First-principles data

formula & space group & system & functional & remark & result \\
\hline
neutral complex [Ni(C$_5$H$_7$O$_2$)(OH)(H$_2$O)$_3$] in water & - & octahedral, triplet, ligand bound by 2 carbonyl O; ligand, in any protonation state: acetylacetonate & B3LYP-D4/C-PCM with no outer waters & - & shortest bond length from Ni to the ligand's carbonyl O 2.012 Å; longest bond length from Ni to the ligand's carbonyl O 2.023 Å; r(Ni-OH) 2.015 angstrom; shortest Ni–O(aqua) bond length 2.143 angstrom; maximum Ni–O distance to coordinated water 2.213 angstrom \\
wurtzite Zn0.67Mg0.33O with La on 8.33% of the cation sites and compensating vacancies on 4.17% of the cation sites & - & stress-free, one quasi-random Zn26Mg16La4O48 cell, single domain & LDA & not checked against measurements & elastic modulus C11 171 GPa; elastic modulus C12 104 GPa; elastic modulus C13 98 GPa; elastic modulus C33 173 GPa; elastic modulus C44 36 GPa \\
amorphous InGaZnO_x (In/Ga/Zn molar ratio 4/2/3) & - & In atom (bonded to 5 O; to 6 O without the defect; 3.91 Å from the defect) at an O vacancy (charge 0; the missing O was bonded to 1 In, 1 Ga and 1 Zn; nearest metals In at 1.4 Å, Zn at 1.9 Å, Zn at 2.7 Å, Ga at 3.1 Å and In at 3.4 Å) & HSE06 on r²SCAN geometries & such values missed their lab check, which had only other elements; a learned potential made the glass & ¹¹⁵In NMR quadrupolar coupling parameter C_Q -249 MHz \\
gaseous InBr3(py) & - & name: tribromo(pyridine)indium & binary-encounter-Bethe (BEB) theory on Hartree-Fock orbitals with an ωB97M-V threshold & not checked against measurements & electron-impact ionization rate constant (Maxwellian EEDF, T$_e$ = 2 eV) 8.3e-16 m³/s; electron-impact ionization rate constant (Maxwellian EEDF, T$_e$ = 3 eV) 6.7e-15 m³/s; electron-impact ionization rate constant (Maxwellian EEDF, T$_e$ = 5 eV) 4.1e-14 m³/s; electron-impact ionization rate constant (Maxwellian EEDF, T$_e$ = 10 eV) 2e-13 m³/s \\
amorphous Ga-Zn oxide (Ga:Zn = 2:1) & - & Ga atom (neighbours O at 1.80, 1.90 and 1.95 Å; nearest metal Ga at 2.87 Å; 4.85 Å from the defect) with the most spin in its sphere at an O vacancy holding one H (charge 0; as H on metal; the missing O was bonded to 2 Ga and 1 Zn; nearest metals Zn at 1.6 Å, Ga at 1.9 Å, Ga at 2.2 Å, Zn at 3.3 Å and Zn at 3.6 Å) & r2SCAN & a learned potential made the glass; this form is never the stable one in HSE06 & s-channel spin population in the atom's projector augmented-wave sphere 0.072 electrons; atomic p spin population (PAW sphere) 0.091 electrons; l = 2 spin population in the atom's PAW augmentation sphere 0.016 electrons \\
decomposition of SiClN(CH$_3$)$_2$* into SiN(CH$_3$)$_2$* and Cl* over the Mo/Si-terminated (110) facet of MoSi$_2$ in its tetragonal phase & - & - & r²SCAN+rVV10//rev-vdW-DF2 & the same calculation in rev-vdW-DF2 missed its lab check & barrier height from the adsorbed reactant to the transition state 0.57 eV \\
fluorinated β-Ga$_2$O$_3$(010), θ(F) = 11.6 nm⁻² & - & reaction GaI3* → Ga vacancy + GaI3(g) at a top Ga atom (originally bonded to 3 F and 2 O), lateral cell area of 1.37 nm² & HSE06-D3(BJ)//r²SCAN+rVV10 & not checked against measurements; a state may be metastable; the surface is metastable, as it has a lower form & energy change on desorption of the etch product 3.66 eV \\
amorphous Si$_{40}$O$_{70}$ (SiOₓ, x = 1.75) & - & reaction Si-O + HF → Si-F + H-O of one molecule with one Si-O bond, single typical bond, r = 1.63 Å, nearest neighbors 3 O + 1 Si for the attacked Si and 2 Si for the leaving O, θ(Si–O–Si) = 147° & r²SCAN+rVV10 & the glass is a bond-switching model & calculated zone-center band gap of the bare supercell before adding the molecule 4.66 eV; calculated Γ–Γ gap of the periodic cell at the reactant-complex geometry 4.70 eV \\
W in place of one Ta atom 3.3 Å below the Si-terminated TaSi2(10-12) surface & - & - & RPBE on rescaled rev-vdW-DF2 geometries & the same calculation in rev-vdW-DF2 missed its lab check on pure metals & energy to replace one tantalum atom with tungsten using the elemental solids as reservoirs 0.55 eV; seg. energy (ref. like site at depth 4.2 Å, negative favors this site) -0.03 eV \\
beta-Si3N4 & P63/m & interstitial Zn, in the growth that favours it most, with chemical potentials relative to the elements of 0 eV for Zn & r²SCAN with HSE06 band edges & a lower state may be missing; not checked against measurements & formation energy (E$_F$ = E$_g$/2) 4.04 eV \\
surface step Rh(CH$_2$CHCHCH$_2$)* + O* → Rh* + CH$_2$CHCHCH$_2$O* on the Rh(111) surface & - & - & r²SCAN+rVV10//rev-vdW-DF2 & the same calculation in rev-vdW-DF2 missed its lab check; the saddle is only one stage's, and another may be higher; DFT didn't follow the whole path; the slab's lower magnetic state isn't used & barrier height from the separately adsorbed reactants 1.70 eV \\
OH-terminated amorphous Al$_2$O$_3$ (7.2 OH nm⁻²) & - & MoO2Cl2 adsorbed on a full inhibitor layer of 1,2,4-triazole (bound by triazole + OH* → C2H2N3* + H2O; 2.7 per nm²), less one molecule per cell,, 1.11 nm² surface unit cell, gas-phase pressure of 10 Pa & transition-state theory on ωB97M-V//r²SCAN+rVV10 & not checked against measurements; one patch of a glass that a learned potential made; the slab has a lower form; with estimated vibrations & common logarithm of the fraction of sites occupied by the intact molecule at equilibrium at 400 °C, disregarding reactions -2.2 \\
ion-pair dissociation channel e⁻ + GeH$_2$I → GeH$_2$⁺ + I⁻ + e⁻ (gas phase, cation as loosely bound fragments) & - & - & PBE0-D3(BJ)//ωB97X-D3(BJ) & not checked against measurements & thermochemical reaction threshold ΔE(0 K) 7.84 eV \\
bixbyite In2O3 & Ia-3 & Ga on In's site next to interstitial H, charge +1, on the In site with 6 O at 2.13 to 2.23 Å & r2SCAN & such values missed their lab check & O 1s core-electron binding energy shift ΔCEBE referenced to defect-free bulk (initial-state model, mean of 2 atoms at a distance of 3.7 Å from the defect centre) 0.28 eV; O 1s initial-state CLS (binding-energy scale, perfect-crystal reference) of one atom at a distance of 3.8 Å from the defect centre 0.41 eV \\
Er-doped layered hexagonal GaN (16.7% of cation sites, layers held flat) & - & zero stress, one Ga$_{40}$Er$_8$N$_{48}$ special quasirandom structure (SQS) & HSE06 on r²SCAN+rVV10 geometries & not checked against measurements & total energy difference with respect to the wurtzite phase 363.4 meV per formula unit \\
O vacancy with added N near the amorphous SiO$_2$/amorphous InGaZnO$_4$ interface & - & depth in a-SiO$_2$ = 0.3 Å, relative to interface 1 & HISS & one site in one model; includes a wider rearrangement of the stack; the same calculation in HSE06 missed its lab check & defect level (+3/+1) above E$_V$ of a-InGaZnO$_4$ 2.15 eV; defect level (+1/-1) above E$_V$ of a-InGaZnO$_4$ 2.59 eV \\
gaseous YCl2I & - & name: dichloroiodoyttrium & r²SCAN-D4//ωB97X-D3(BJ) & not checked against measurements & vertical ionization energy 9.67 eV; first adiabatic ionization energy 9.33 eV; EA_ad 1.71 eV \\
the gas-phase reaction AlH2(OtBu) → AlH2 + OtBu & - & - & ωB97M-V//PBE0-D3(BJ) & not checked against measurements & bond-breaking enthalpy at 298 K 493.2 kJ mol⁻¹; Gibbs free energy of reaction at 298 K and 1 bar 445 kJ mol⁻¹; Gibbs free energy of reaction at 500 K and 1 bar 411 kJ mol⁻¹; Gibbs free energy of reaction at 700 K and 1 bar 377 kJ mol⁻¹ \\
interstitial hydrogen in low-density amorphous InGaZnO$_4$ (5.53 g/cm³) & - & site-averaged value & HSE06 + transition-state theory with r²SCAN prefactors & a learned potential made the glass; not checked against measurements & order of magnitude (log10) of the per-second rate at which the proton moves to another O by its lowest-barrier hop at 100 °C, charge state +1 5.0; order of magnitude (log10) of the per-second rate at which the proton moves to another O by its lowest-barrier hop at 250 °C, charge state +1 7.3; order of magnitude (log10) of the per-second rate at which the proton moves to another O by its lowest-barrier hop at 400 °C, charge state +1 8.4 \\
interfacial Th in the Ir(111)/N-TaN(0001) coincidence interface (N-terminated TaN, WC structure type) & - & one solute per 1.02 nm² of interface, lattice-matched at 16:13 surface cells with a 13.9° twist, mismatch strain of 2.7% and 2.7% taken up by TaN & r2SCAN & this method missed its lab check; an idealized interface, with no sites tried inside the TaN; the fracture surfaces are metastable & effect of solute on work of separation, per solute atom, Rice-Wang (positive = cohesion-enhancing, negative = embrittling), Ir-side fracture surface carrying the solute -0.35 eV; ΔW$_{sep}$ per unit area, solute staying with the Ir slab on separation -0.05 J m-2 \\
clean C54-TiSi$_2$(001) surface & - & reaction Hf(OiPr)4 → C12H27HfO4* + H* (by C-H scission; Hf(OiPr)4 = tetraisopropoxohafnium), lateral cell area: 1.57 nm² & r²SCAN+rVV10 & not checked against measurements; the slab has a lower form & adsorbed-product state energy with respect to the isolated reactants -3.29 eV \\
gaseous SnCl2(NEt2) & - & name: dichloro(diethylamido)tin & PBE0-D3(BJ)//ωB97X-D3(BJ) & not checked against measurements & vertical ionization energy 8.56 eV; ionization energy (adiabatic, cation in loosely held pieces) 6.13 eV; vertical EA 2.33 eV; EA_ad 2.90 eV; VDE (anion) 3.49 eV \\
clean Si0.5Ge0.5(001)-2×1 & - & band of the Si-H stretch of SiH bonded to Ge and two Si (one mode per cell) at the reacting site after the step AsH3(g) → AsH2* + H* (at the two atoms of one dimer (bare Si and bare Si)), 2.5 nm² cell & rev-vdW-DF2 & not checked against measurements; the product may have lower forms & IR band intensity per simulation cell (electric field along the surface normal) 14 km/mol \\
substitutional Ge on the Sn site in freestanding SnO monolayer & - & - & dielectric-dependent range-separated hybrid r²SCAN & an unsure charge correction; such values missed their lab check & (2+/0) transition level above the valence band 1.37 eV; (2+/0) transition level below the conduction band 4.25 eV; ε(+2/0) − E$_{vac}$ -5.68 eV \\